[a mean-field microkinetic model on r²SCAN+rVV10//rev-vdW-DF2 (worse than guessing on published processes)] thermal ALD of NiAl on Al-terminated NiAl(100) from Ni(tmeda)Cl2, then Al(CH3)3, then H2, doses: 10 Pa for 2 s then 100 Pa for 10 s then 100 Pa for 10 s, with 5 s purges, tmeda: tetramethylethylenediamine (remark: this model missed its lab check; growth from the precursor alone may be false; the precursor already loosens a ligand as it lands; the model has no sink for the precursor's carbon, so any that stays limits growth; the precursor may be bound too weakly, as this method favours another spin; saturation is unsure, as dense layers rebuild the surface; the cycles deposit an excess of the co-reactant's metal, off the film's composition, with solid C favoured; the amount may depend on the film's assumed reach; the co-reactant alone keeps depositing its own metal): net Al growth per cycle (400 °C) = 81 atoms/nm², net Ni growth per cycle (400 °C) = 15 atoms/nm²
[a mean-field microkinetic model on optB88-vdW//rev-vdW-DF2 (worse than guessing on published processes)] thermal atomic layer deposition of Ni2Al3 from NiCl2, followed by AlCl3 and then H2, on the Al-terminated Ni2Al3(10-11) surface, doses: 10 Pa for 2 s then 100 Pa for 10 s then 100 Pa for 10 s, with 5 s purges (remark: this model missed its lab check; growth may be false or begin too cold, as the functionals may put it too far downhill; growth from the precursor alone may be false; no growth of Ni2Al3, with solid NiCl2 favoured): net Al growth per cycle (200 °C) = 0.00 atoms/nm², net Ni growth per cycle (200 °C) = 0.055 atoms/nm²